{"formula": "water-induced rupture of the Si–Si bond in the model SiGe cluster Si(OH)3-Si(SiH3)2GeH3 in aqueous medium", "case": "associative mechanism in pure water, 3 extra explicit H2O, alternative to the lowest-energy path found", "xc": "ωB97M-V/C-PCM//B3LYP-D4", "remark": "this method missed its lab check", "Gibbs energy barrier at 25 °C (largest rise from the reactants or any minimum reached first) [kJ/mol]": 84.2}
{"formula": "reaction Hf(N(CH3)2)3(NH3)(Cp)* → Hf(N(CH3)2)3(Cp)* + NH3* on Hf/N-terminated HfN(100)", "xc": "rev-vdW-DF2", "Hf-N distance in the transition state (breaking bond) [Å]": 2.71, "magnitude of the transition state's imaginary frequency (rigid slab) [cm-1]": 60, "net Bader charge on the adsorbate in the transition state [e]": -0.83, "zero-point correction to the forward barrier [eV]": -0.05}
{"formula": "reconstructed a-Al2O3 surface with F", "case": "one impact of a neutral 25 eV Ar atom, normal incidence, aimed 0.1 Å from the highest Al atom, on a line passing 0.84 Å from an F 1.3 Å above the top and 0.10 Å from an Al at the top, slab at 0 K", "xc": "r2SCAN molecular dynamics", "remark": "not checked against measurements; one trajectory, not a mean; a learned potential made the glass", "number of the slab's bonds left broken (between the atoms that remain, after relaxing)": 2, "number of new bonds in the slab (between the atoms that remain, after relaxing)": 2}
{"formula": "a free-standing (110) film of 2 cation layers cut from α-PbO2-type (Pbcn) SnO2", "case": "indexed on a 4.7 × 5.7 × 5.2 Å cell, bare", "xc": "r2SCAN+rVV10", "remark": "not checked against measurements; the k-mesh can miss a band edge", "electron affinity (from the bulk band edge, mean of both faces) [eV]": 5.99}
{"formula": "CH2CO adsorbed on Ir(100)", "xc": "rev-vdW-DF2", "zero-point energy change on adsorption [eV]": 0.1, "net Bader charge on the adsorbate [e]": -0.58, "work function change on adsorption (one adsorbate per 1.19 nm²) [eV]": -0.31, "highest harmonic wavenumber of the adsorbate [cm-1]": 3120}
{"formula": "4H-silicon carbide", "case": "complex formed by substitutional Sc on the Si site and interstitial F, 4H polytype, charge -2, Cs symmetry, local vibrational mode: the highest of 4, mostly of atoms other than the defect's F", "xc": "DFT (r2SCAN)", "isotope shift of the harmonic wavenumber (¹³C in place of ¹²C at a C 2.24 Å from the defect's F) [cm-1]": -33.9}
{"formula": "rutile titanium dioxide", "case": "substitutional Pt on the Ti site, charge -1, spin 1/2, about D2h symmetry, nucleus: O with 2 Ti at 1.91 to 1.95 Å and 1 Pt at 2.02 Å, 2.02 Å from the atom with the most spin, mean of 4 alike", "xc": "hybrid DFT (HSE06)", "principal ¹⁷O hyperfine value (smallest in size) [MHz]": -12.4, "principal ¹⁷O hyperfine value (middle in size) [MHz]": -13.0, "principal ¹⁷O hyperfine value (largest in size) [MHz]": -15.7, "core-polarization part of the isotropic ¹⁷O hyperfine coupling [MHz]": 0.05}
{"formula": "amorphous oxide of In and Ga in the atomic ratio 1:2", "case": "Ga atom (with a share of the trapped electrons; neighbours O at 1.85, 1.92 and 1.92 Å; nearest metal In at 2.57 Å; 5.11 Å from the defect) at an O vacancy holding one H (charge -1; as H on metal; the missing O was bonded to 1 In and 3 Ga; nearest metals Ga at 1.4 Å, Ga at 2.0 Å, Ga at 2.3 Å, In at 3.1 Å and Ga at 3.3 Å)", "xc": "DFT (r2SCAN)", "remark": "not checked against measurements; a learned potential made the glass; metals trap two of the electrons, and in HSE06 such forms are almost never as stable as charge +1; without the cell's charged background, about 0.2 eV higher per unit of positive charge; with the core hole its sign may differ", "initial-state Ga 1s binding-energy shift (relative to its element's mean in the defect-free film) [eV]": -0.01, "initial-state Ga 1s binding-energy shift (relative to the same atom without the defect) [eV]": -0.27}
{"formula": "Si substituting for Mo at the coincidence interface of tetragonal MoSi2(110) with Si-terminated 3C-SiC(111)", "case": "most open Mo site, antisite substitution, antisite density 1 per 0.71 nm², matching ratio 4:9 surface cells, θ = 0.1°, SiC strain of -2% and -2.3%", "xc": "DFT (r2SCAN)", "remark": "not checked against measurements; an idealized interface, with no sites tried inside the SiC", "segregation energy from a substitutional site in bulk MoSi2 (negative if bound) [eV]": -3.36}
{"formula": "V2AlC", "sg": "P63/mmc", "case": "MAX-phase structure, in shear on (0001) along [1-100], other stresses relaxed", "xc": "DFT (r2SCAN)", "shortest V-Al distance (among the unstrained crystal's neighbours, at the highest stress) [Å]": 2.63, "longest V-Al distance (among the unstrained crystal's neighbours, at the highest stress) [Å]": 3.09, "shortest V-C distance (among the unstrained crystal's neighbours, at the highest stress) [Å]": 1.96, "longest V-C distance (among the unstrained crystal's neighbours, at the highest stress) [Å]": 2.05, "shortest Al-Al distance (among the unstrained crystal's neighbours, at the highest stress) [Å]": 2.87, "longest Al-Al distance (among the unstrained crystal's neighbours, at the highest stress) [Å]": 2.89}
{"formula": "isolated Ir_ad on Ag(111) (biaxial tension, ε = 3%)", "xc": "transition-state theory on RPBE with r2SCAN+rVV10's prefactor", "remark": "not checked against measurements; the search for paths was incomplete; a saddle lies slightly off the traced path; functionals disagree on its spin; the prefactor is assumed, and may be tenfold off; only a scale, as the barrier is under 3 kT", "rate per path of exchange with a surface atom (400 °C) [s⁻¹]": 1.2e+11}
{"formula": "isolated S atom on free-standing 1L h-BN with a hexagonal six-atom pore whose 6 rim atoms are each bonded to one H", "case": "at the transition state for permeation", "xc": "r2SCAN+rVV10", "remark": "bonds of the sheet break open", "harmonic wavenumber of the guest with the sheet held still (highest mode) [cm-1]": 474, "harmonic wavenumber of the guest with the sheet held still (2nd highest mode) [cm-1]": 400, "harmonic wavenumber of the guest with the sheet held still (3rd highest mode) [cm-1]": 125}
{"formula": "N_O near the Al2O3/Al0.25Ga0.75N(0001) interface", "case": "2.9 Å into amorphous Al2O3 from interface 2 (N face, (000-1), of Al0.25Ga0.75N), site bonded to 3 Al", "xc": "TASK", "remark": "one site in one model; includes a wider rearrangement of the stack; not converged with the cell's size; its depth differs with its charge; the same calculation in HSE06 missed its lab check", "effective correlation energy U (charge +2) [eV]": 0.89}
{"formula": "clean Pt(111) surface", "case": "O atom (in C3NiO3; bonded to C; O-C 1.16 Å; one of 2 alike) of the adsorbed product of the step Ni(CO)4 → Ni(CO)3* + CO*, surface coverage 0.94 nm⁻²", "xc": "PBEsol ΔSCF on r2SCAN+rVV10 geometries", "remark": "its lab check passed, but had no case like this; the program warned about the relaxation's electronic state; the product may have lower forms", "core-level O 1s binding energy (from the Fermi level, calibrated to one measured line) [eV]": 531.47}
{"formula": "CH3CH2I(ads) → CH2CH2I(ads) + H(ads) on Ru(0001) with 0.6 nm⁻² of preadsorbed para-cymene", "case": "1.59 nm² cell, cymene: p-cymene", "xc": "harmonic transition-state theory on rev-vdW-DF2", "remark": "this method missed its lab check on clean surfaces' barriers; the saddle is mainly another motion than the bond's breaking; may be too fast, as any rise to the separated fragments isn't counted; a reactant or product has no intact minimum; further bonds break past the saddle", "log10 of the forward rate constant in s⁻¹ (200 °C)": 11.8, "log10 of the forward rate constant in s⁻¹ (300 °C)": 12.0, "log10 of the forward rate constant in s⁻¹ (400 °C)": 12.2}
{"formula": "Mo3Si", "sg": "Pm-3n", "case": "interstitial Ni", "xc": "RPBE on r2SCAN geometries", "remark": "not checked against measurements", "solution energy (against bulk Ni) [eV]": 4.45}